Simulation summary

* Sn2AuNi3 (space group P6/mmm, #191), lattice parameters set to Ni3InSn2 values: DFT (PBEsol) net magnetization 0.00 μ_B/atom
* NiCoS2 (space group P-4m2): r2SCAN+SOC (remark: not the ground state) net magnetization 0.55 μ_B/atom
* HfScCu (space group P4/nmm), on the lattice of HfTiCu: DFT (r2SCAN) (remark: doubtful: two programs disagree under PBEsol) net magnetization 0.24 μ_B/atom
* NbMoY2Si2 (space group P-4m2, #115): DFT (r2SCAN) (remark: doubtful: two programs disagree under PBEsol) net magnetization 0.21 μ_B/atom
* GaInTiY (space group F-43m, #216): r2SCAN+D3(BJ) (remark: not the ground state) net magnetization 0.45 μ_B/atom
* PtFeRe (space group P3m1, #156): HLE17 (remark: not the ground state) net magnetization 0.79 μ_B/atom
* Cu4Ti3 (space group I4/mmm, #139): PBEsol+SOC net magnetization 0.05 μ_B/atom
* VCdInBr6 (space group P312, #149): DFT (PBEsol) net magnetization 0.22 μ_B/atom
* AuFe4Hf (space group F-43m, #216): DFT (PBEsol) net magnetization 1.24 μ_B/atom
* MoCoN2 (space group P63mc, #186): DFT (LDA) net magnetization 0.18 μ_B/atom
* FeGaLa2O6 (space group R-3, #148): PBE0 (remark: not the ground state) net magnetization 0.50 μ_B/atom
* SnZnCo2 (space group Fm-3m, #225), (110)-plane biaxial strain: +2.4%, cell clamped out of plane: hybrid DFT (HSE06) net magnetization 0.88 μ_B/atom
* Ta2Ga5Co (space group C222): DFT (r2SCAN) net magnetization 0.25 μ_B/atom
* NiCu2O2 (space group P-3m1, #164): SCAN net magnetization 0.28 μ_B/atom
* Al2Co4TiSc (space group P4/mmm, #123): WC net magnetization 0.05 μ_B/atom
* AlIrFeHf (space group F-43m, #216), lattice parameters set to HfFeIrIn values: revTPSS net magnetization 0.00 μ_B/atom